Simulation summary

formula & symmetry & method & surface energy [J/m²] \\
\hline
Ta$_{3}$B$_{4}$(110) slab & Immm, orthorhombic & r²SCAN & 2.9 \\
AlBiO$_{3}$(100) slab & Pcca, orthorhombic & r²SCAN & 0.6 \\